{"compound": "Al5NbTi2", "space_group": "Pmm2, #25", "system": "(100) plane strained biaxially by -3%, remaining dimensions unchanged", "method": "PET-OMat-S (machine-learned potential)", "energy relative to the unstrained cell [meV/atom]": 25.41, "mean in-plane stress, positive in tension [GPa]": -9.000}
{"compound": "Fe2MnNi9", "space_group": "P4/mmm, #123", "system": "biaxial ε∥ = -1.5%, (110) plane", "method": "SevenNet-l3i5 (machine-learned potential)", "energy relative to the unstrained cell [meV/atom]": 5.261, "mean in-plane stress, positive in tension [GPa]": -5.132}
{"compound": "orthorhombic-I HfO2", "space_group": "Pbca, #61", "system": "(100) plane strained biaxially by +1.6%, remaining dimensions unchanged", "method": "SevenNet-0 (machine-learned potential)", "energy relative to the unstrained cell [meV/atom]": 7.521, "mean in-plane stress, positive in tension [GPa]": 6.428}
{"compound": "AgCu4Pt", "space_group": "Pm, #6", "system": "biaxial ε∥ = -0.5%, (001) plane", "method": "EAM (force field)", "energy relative to the unstrained cell [meV/atom]": 0.423, "mean in-plane stress, positive in tension [GPa]": -1.037}
{"compound": "Ba2F12TaY", "space_group": "C222, #21", "system": "under uniaxial strain of +1% in the [010] direction", "method": "DFT-PBEsol", "energy relative to the unstrained cell [meV/atom]": 0.167, "uniaxial stress, positive in tension [GPa]": 0.362}
{"compound": "CdTe5", "space_group": "Pmna, #53", "system": "uniaxial ε_[010] = +1%, ε⊥ = 0", "method": "PBE+D3(BJ)", "remark": "doubtful", "energy relative to the unstrained cell [meV/atom]": 0.833}
{"compound": "Ga2O5Si", "space_group": "Pnnm, #58", "system": "biaxial ε∥ = +0.5%, (010) plane", "method": "DFT-PBE", "energy relative to the unstrained cell [meV/atom]": 0.399, "mean in-plane stress, positive in tension [GPa]": 1.144}
{"compound": "PSe3Sr", "space_group": "P2_1/c, #14", "system": "biaxial ε∥ = -0.75%, (001) plane", "method": "PET-MAD-S 1.6 (machine-learned potential)", "energy relative to the unstrained cell [meV/atom]": 0.349, "mean in-plane stress, positive in tension [GPa]": -0.284}
{"compound": "SZn", "space_group": "P3m1, #156", "system": "under uniaxial strain of +1.6% in the [1-100] direction", "method": "DFT-PBEsol", "energy relative to the unstrained cell [meV/atom]": 1.370, "uniaxial stress, positive in tension [GPa]": 1.511}
{"compound": "Bi2ClLuO4", "space_group": "P4/mmm, #123", "system": "biaxial ε∥ = -0.5%, (001) plane", "method": "PBEsol+D3", "energy relative to the unstrained cell [meV/atom]": 0.723, "mean in-plane stress, positive in tension [GPa]": -1.326}
{"compound": "monoclinic O4WZn", "system": "uniaxial ε_[100] = +1.5%, ε⊥ = 0", "method": "DFT (LDA)", "energy relative to the unstrained cell [meV/atom]": 1.944, "uniaxial stress, positive in tension [GPa]": 3.827}
{"compound": "ordered Sn0.5Ge0.25Si0.25O2", "space_group": "Cmm2, #35", "system": "(010) plane strained biaxially by -3.6%, remaining dimensions unchanged", "method": "SevenNet-0 (machine-learned potential)", "energy relative to the unstrained cell [meV/atom]": 53.29, "mean in-plane stress, positive in tension [GPa]": -24.29}
{"compound": "4H-SiC", "space_group": "P63mc", "system": "+2.4% shear strain between [11-20] and [1-100]", "method": "EDIP (force field)", "energy relative to the unstrained cell [meV/atom]": 2.860, "shear stress [GPa]": 3.657}
{"compound": "CoNiPt2", "space_group": "P3m1, #156", "system": "biaxial ε∥ = +3%, (0001) plane", "method": "EAM (force field)", "energy relative to the unstrained cell [meV/atom]": 22.04, "mean in-plane stress, positive in tension [GPa]": 8.644}
{"compound": "GeHfN4Si", "space_group": "Cm, #8", "system": "biaxial ε∥ = -2.4%, (001) plane", "method": "PET-OMAD-S+D3(BJ) (machine-learned potential)", "energy relative to the unstrained cell [meV/atom]": 16.64, "mean in-plane stress, positive in tension [GPa]": -10.56}
{"compound": "ordered Sc0.25In0.75N", "space_group": "Pm-3m, #221", "system": "biaxial ε∥ = -1.5%, (001) plane", "method": "DFT-PBE", "energy relative to the unstrained cell [meV/atom]": 5.090, "mean in-plane stress, positive in tension [GPa]": -4.455}
{"compound": "TaMo3S5Se3", "space_group": "P3m1", "system": "+2% biaxial strain in the (0001) plane", "method": "rev-vdW-DF2", "energy relative to the unstrained cell [meV/atom]": 10.58, "mean in-plane stress, positive in tension [GPa]": 4.434}
{"compound": "AgCoCu2", "space_group": "Pmm2, #25", "system": "under uniaxial strain of +0.8% in the [001] direction", "method": "PET-OMat-S (machine-learned potential)", "energy relative to the unstrained cell [meV/atom]": 0.238, "uniaxial stress, positive in tension [GPa]": 0.747}
{"compound": "AlGaO4Zn", "space_group": "R3m, #160", "system": "under +2.25% shear between [11-20] and [1-100]", "method": "DFT-PBEsol", "energy relative to the unstrained cell [meV/atom]": 0.797, "shear stress [GPa]": 1.098}
{"compound": "Al2AsGa4P5", "space_group": "Pmm2, #25", "system": "under uniaxial strain of -1% in the [010] direction", "method": "PET-OMAD-S (machine-learned potential)", "energy relative to the unstrained cell [meV/atom]": 0.744, "uniaxial stress, positive in tension [GPa]": -1.159}
{"compound": "cubic perovskite CdCl3Cs", "system": "biaxial ε∥ = +1.5%, (001) plane", "method": "r²SCAN+D3(BJ)", "energy relative to the unstrained cell [meV/atom]": 2.385, "mean in-plane stress, positive in tension [GPa]": 1.043}
{"compound": "ordered Hf0.25Zr0.25Ti0.5O2", "space_group": "P-4m2, #115", "system": "biaxial ε∥ = -1.6%, (110) plane", "method": "PET-OMAD-S (machine-learned potential)", "energy relative to the unstrained cell [meV/atom]": 3.941, "mean in-plane stress, positive in tension [GPa]": -3.105}
{"compound": "GeSiVZr", "space_group": "Pmm2, #25", "system": "biaxial ε∥ = -2.4%, (001) plane", "method": "MACE-MPA-0 (machine-learned potential)", "remark": "doubtful: it relaxed to a cell whose proportions differ from the given one's by over 8%", "energy relative to the unstrained cell [meV/atom]": 9.989, "mean in-plane stress, positive in tension [GPa]": -3.690}
{"compound": "AuGaHf", "space_group": "P-6m2, #187", "system": "biaxial ε∥ = +1.5%, (0001) plane", "method": "PET-OMat-S (machine-learned potential)", "energy relative to the unstrained cell [meV/atom]": 2.882, "mean in-plane stress, positive in tension [GPa]": 1.773}